formula & symmetry & system & functional & formation energy per atom [eV atom⁻¹] & experiment \\
\hline
Li6GeO & R-3m & - & r2SCAN & -0.91 & - \\
rutile HfO2 & P42/mnm & no spin & PBE & -3.43 & HfO2 (monoclinic, P21/c): formation enthalpy = -1117.6 kJ/mol (298 K, combustion calorimetry) \\